First-principles data

Compound & Space group & System & Functional & Remark & Near-Fermi-level density of states (DOS, window half-width ≈ 0.2 eV) [states/eV per atom] \\
\hline
orthorhombic LaAlGe$_{2}$ & Cmcm & (0 0 1) surface, film 4.7 angstroms in thickness & DFT (r2SCAN) & doubtful & 0.388 \\
YbZnPb & - & slab model of the (10-10) surface, approximately 8 Å thick & hybrid DFT (HSE06) & - & 0.503 \\